Calculated properties

Formula & Space group & System & Functional & Remark & Result \\
\hline
wurtzite GaN & No. 186 & Li$_{\mathrm{Ga}}$–Sc$_{\mathrm{Ga}}$, net spin 1 μB at charge -1 and 0 μB at charge -2 & r²SCAN & such energies were too low in their lab check & vertical optical emission energy, conduction band to defect, charge -1 before capture 1.19 eV; vertical optical ionization energy, hole to the valence band, initial charge state -1 1.18 eV \\
2H-WS$_{2}$:Sb (P63/mmc, [Sb] = 7.7×10²⁰ cm⁻³, 2.08% of S sites) & - & bulk layered crystal, periodic array of neutral dopants, at the undoped r2SCAN+rVV10 lattice, no spin-orbit coupling & r2SCAN on r2SCAN+rVV10 geometries & the same calculation in HSE06 missed its lab check & m*$_{h}$,opt 0.931 m_0; bare plasma frequency ω$_{p}$ 1.07 eV \\